Computed values

According to PET-OMAD-S (machine-learned potential), Sr2IrH5 (space group I4mm) has a bulk modulus of 44 GPa.
At the PBEsol+SOC level, LaNi2P2 (space group I4/mmm) (at 2.5 GPa) shows a density of states within about 0.2 eV of the Fermi level of 0.380 states/eV per atom.
According to r2SCAN meta-GGA, Ga2S2Se2Sr (space group Cccm) has an electron effective mass of 0.43 m_e.
At the PET-OMat-S (machine-learned potential) level, AlAu4ZnZr2 (space group P-3m1) shows a lowest optical phonon at the zone centre (negative if imaginary) of 49.69 cm⁻¹.
At the GGA-PBEsol level, Li2MgSiTe4 (space group I-42m) (-1% uniaxial strain along [100]) shows a lowest optical phonon at the zone centre (negative if imaginary) of 41.39 cm⁻¹, a mean electronic relative permittivity of 6.502 and a long-wavelength refractive index (mean over directions) of 2.550.
At the HISS level, Cu3AuSn2 (space group P-3m1) shows a volume of 16.7 Å³/atom.
At the r2SCAN meta-GGA level, LaRu (space group Pm-3m) shows a density of 8.915 g/cm³, a mean distance to the nearest neighbour of 3.074 Å, a lattice constant a of 3.549 Å and a mean distance from the La site to its 8 nearest neighbours of 3.074 Å.
At the HSE06 hybrid DFT level, Ba2V3O9 (space group P21) (+1% biaxial strain in the (001) plane) shows a magnetic moment of 0.07 μB/atom.
According to r2SCAN meta-GGA, Sc3TlIn2Te6 (space group C2/m) has a density of 5.917 g/cm³, a mean distance to the nearest neighbour of 3.057 Å, a lattice constant a of 7.348 Å, a lattice constant b of 12.73 Å, a lattice constant c of 8.375 Å and a β of the conventional cell of 107.0 °.
According to B3PW91, SrClBr (space group R-3m) has a theoretical smallest direct gap of 6.582 eV.
At the HSE06 hybrid DFT level, L12 GaPt3 shows a lowest optical phonon at the zone centre (negative if imaginary) of 99.81 cm⁻¹.
At the r2SCAN meta-GGA level, Ga2MgS3Se (space group P1) shows a theoretical band gap of 3.07 eV.
At the PET-OMat-S (machine-learned potential) level, AgW5 (space group Cmmm) shows a bulk modulus of 251 GPa.
According to PBEsol+SOC, N4ScTi3 (space group Pm-3m) has a volume of 9.7 Å³/atom.
According to PBEsol+DMFT, CNb2Sb MAX phase (space group P63/mmc) has a largest lasting moment of a d shell in the paramagnet of 0.078 μB, a largest instantaneous moment of a d shell of 1.703 μB and a mass enhancement of the quasiparticles of 1.081.
According to GGA-PBEsol, Al4As4BSb (space group Imm2) has an electron effective mass of 0.23 m_e.